| compound | system | functional | remark | result |
|---|---|---|---|---|
| a Ga dangling bond (backed by three N) near the interface of SiO2 on the polar faces of Al0.25Ga0.75N | 0.6 Å into the Al0.25Ga0.75N from interface 1, the metal face, (0001), of Al0.25Ga0.75N against SiO2, total charge 0, reaction: among the atoms of Ga-H + H2O, a step that breaks Ga-H and O-H and forms Ga-O and H-H | r²SCAN | one path at one site in one model; not checked against measurements | energy of the initial state with respect to a lone neutral passivated site and a free H2O molecule -2.30 eV; EFS relative to isolated neutral passivated site + H2O(g) -1.32 eV |
| As dangling bond (back-bonded to two Ga) near the Al2O3/As-terminated GaAs(001) interface | 0.7 Å into the GaAs from interface 1, the upper As-terminated (001) face of GaAs against Al2O3, total charge 0, reaction: among the atoms of As-H + H2O, a step that breaks As-H and O-H and forms As-As, Al-O and H-H | HSE06 | one path at one site in one model; not checked against measurements | energy of the initial state with respect to a lone neutral passivated site and a free H2O molecule -0.24 eV; EFS relative to isolated neutral passivated site + H2O(g) -0.83 eV |
| As DB (AsGaIn back-bonded) near Al2O3/In0.5Ga0.5As(001) with As termination | 1.4 Å into the In0.5Ga0.5As from interface 2, the lower As-terminated (001) face of In0.5Ga0.5As against Al2O3, total charge 0, reaction: As-H + H2O → As-OH + H2 | HISS | one path at one site in one model; an end point may not be fully relaxed; may include a change elsewhere in the stack; the path dips below its start; not checked against measurements | energy of the initial state with respect to a lone neutral passivated site and a free H2O molecule -0.59 eV |
| a C dangling bond (backed by three Si) near the interface of SiO2 on the polar faces of 4H-SiC | 0.8 Å into the 4H-SiC from interface 2, the C face, (000-1), of 4H-SiC against SiO2, total charge 0, reaction: C-H + H2O → C-OH + H2 | HSE06 | one path at one site in one model; not checked against measurements | energy of the initial state with respect to a lone neutral passivated site and a free H2O molecule -0.11 eV; EFS relative to isolated neutral passivated site + H2O(g) 2.30 eV |
| SiO2 on Si0.75Ge0.25(001) pseudomorphic to Si | Si dangling bond (backed by two Si and one Ge, a model of the Pb1 centre) near the interface, 1.0 Å into the Si0.75Ge0.25 from interface 1, total charge 0, reaction: Si-F + H2O → Si-OH + HF | r2SCAN+rVV10 | one path at one site in one model; not checked against measurements | energy of the initial state with respect to a lone neutral passivated site and a free H2O molecule -0.41 eV; EFS relative to isolated neutral passivated site + H2O(g) -0.02 eV |
| a Si dangling bond (backed by three N) near the interface of Si3N4 on the polar faces of Al0.25Ga0.75N | 1.0 Å into the amorphous Si3N4 from interface 2, the N face, (000-1), of Al0.25Ga0.75N against Si3N4, total charge 0, reaction: Si-H + H2O → Si-OH + H2 | r²SCAN | one path at one site in one model; not checked against measurements | energy of the initial state with respect to a lone neutral passivated site and a free H2O molecule -0.13 eV; ΔETS relative to a lone neutral passivated DB and H2O gas 1.60 eV; EFS relative to isolated neutral passivated site + H2O(g) 0.14 eV |